We ran Boltzmann equation in r2SCAN, with Ba's mass set to 87.6 on Ruddlesden-Popper barium orthostannate in I4/mmm, no. 139 (temperature: 300, mass of: Ba, mass: 87.6) and found that its share of the lattice thermal conductivity that is tunnelling between modes at 300 K by the Boltzmann equation in r2SCAN, with one element's mass changed is 3.25 %, its share of the heat-carrying phonons' scattering that is by four-phonon collisions at 300 K by the Boltzmann equation in r2SCAN, with one element's mass changed is 8.9 %, its free path beyond which half of the heat is carried at 300 K by the Boltzmann equation in r2SCAN, with one element's mass changed is 39.1 nm, its lattice thermal conductivity along a at 300 K by the Boltzmann equation in r2SCAN, with one element's mass changed is 7.47 W/(m K), its lattice thermal conductivity along b at 300 K by the Boltzmann equation in r2SCAN, with one element's mass changed is 7.47 W/(m K) and its lattice thermal conductivity along c at 300 K by the Boltzmann equation in r2SCAN, with one element's mass changed is 5.36 W/(m K). When ZnBeO2 in Pna2_1, no. 33 (temperature: 300, mass of: Be, mass: 65.4) is calculated with Boltzmann equation in r2SCAN, with Be's mass set to 65.4, the share of the lattice thermal conductivity that is tunnelling between modes at 300 K by the Boltzmann equation in r2SCAN, with one element's mass changed is 1.51 %, the share of the heat-carrying phonons' scattering that is by four-phonon collisions at 300 K by the Boltzmann equation in r2SCAN, with one element's mass changed is 4.3 %, the free path beyond which half of the heat is carried at 300 K by the Boltzmann equation in r2SCAN, with one element's mass changed is 190.2 nm, the lattice thermal conductivity along a at 300 K by the Boltzmann equation in r2SCAN, with one element's mass changed is 22.15 W/(m K), the lattice thermal conductivity along b at 300 K by the Boltzmann equation in r2SCAN, with one element's mass changed is 27.60 W/(m K) and the lattice thermal conductivity along c at 300 K by the Boltzmann equation in r2SCAN, with one element's mass changed is 26.43 W/(m K).